[r²SCAN+rVV10 with HSE06 band edges] cubic cadmium sulfide (110)/zinc tin phosphide (110) (remark: not checked against measurements): valence offset (film less substrate) = -1.00 eV, conduction offset (film less substrate) = -0.61 eV
[r²SCAN+rVV10] dicalcium aluminate (010) on t-HfO2(100): work of separation = 2.08 J/m², shortest distance across = 1.75 Å, interface dipole = 0.38 eV
[DFT (r2SCAN)] amorphous Hf0.9Be0.1O1.9 on 4H-SiC (remark: a learned potential made the glass): insulator density = 8.677 g/cm³, insulator's optical permittivity = 4.066
[r²SCAN with HSE06 band edges] V3B2/c-BN(001) metal-semiconductor junction (remark: this method failed its lab check): electron barrier = 3.12 eV, hole barrier = 2.66 eV